Task: estimate the r2SCAN result for Cr5 Ga2 S8 (C2/m).
Answer: D_calc 3.83 g cm⁻³, decomposition energy (negative if stable) 85 meV/atom, E_coh 3.97 eV per atom and DOS at the Fermi level 0.26 per eV per atom

Task: estimate the r2SCAN result for B4 Cr2 Ti1 (Immm) (spin-paired calculation).
Answer: D_calc 5.55 g cm⁻³, E_coh 5.83 eV per atom and DOS at the Fermi level 0.499 per eV per atom

Q: What does r²SCAN+rVV10 give for Sr2Sn (Pnma)?
A: The D_calc is 4.32 g cm⁻³, the decomposition energy (negative if stable) is -68 meV/atom and the E_coh is 3.20 eV per atom.
As measured, it has a density of 4.29 g/cm³ (NiSiTi type, X-ray diffraction).

Task: estimate the r²SCAN+rVV10 result for Ca3 F16 Th3 (P321).
Answer: D_calc 6.32 g cm⁻³, decomposition energy (negative if stable) 85 meV/atom and E_coh 6.02 eV per atom

Task: estimate the r²SCAN+rVV10 result for Bi1 Rh1 S1 (P2_13).
Answer: D_calc 9.79 g cm⁻³, decomposition energy (negative if stable) -76 meV/atom and E_coh 4.34 eV per atom
Measurements on it find a density of 9.88 g/cm³ (pyrite-type derivative, 298 K, X-ray density).

Task: estimate the r2SCAN result for C3 Nb1 Zr2 (P6_3/mmc).
Answer: D_calc 6.96 g cm⁻³, decomposition energy (negative if stable) 45 meV/atom, E_coh 7.63 eV per atom and DOS at the Fermi level 0.50 per eV per atom

Q: What does r²SCAN+rVV10 give for Ge1 Os1 Se1 (Pmn2_1)?
A: The D_calc is 10.95 g cm⁻³ and the decomposition energy (negative if stable) is 5 meV/atom.

Task: estimate the r2SCAN result for Cu29Be3Ge4 (Cm).
Answer: D_calc 8.58 g cm⁻³, decomposition energy (negative if stable) 44 meV/atom, E_coh 3.86 eV per atom and DOS at the Fermi level 0.26 per eV per atom

Task: estimate the HSE06 result for Ag1 Cu11 La12 O36 (P-1).
Answer: D_calc 7.27 g cm⁻³ and decomposition energy (negative if stable) 92 meV/atom

Q: What does r2SCAN give for Hf5 N8 Nb1 Sc2 (I4/mmm)?
A: The D_calc is 10.81 g cm⁻³, the E_coh is 7.20 eV per atom and the DOS at the Fermi level is 0.301 per eV per atom.

Q: What does r2SCAN give for Nd10SiO4(AsO4)9 (I-4)?
A: The D_calc is 5.40 g cm⁻³ and the decomposition energy (negative if stable) is 25 meV/atom.

Q: What does r2SCAN give for orthorhombic tungsten monophosphide?
A: The D_calc is 12.27 g cm⁻³, the E_coh is 6.07 eV per atom and the DOS at the Fermi level is 0.37 per eV per atom.
Experimentally, WP (Pnma) has a density of 12.365 g/cm³ (X-ray).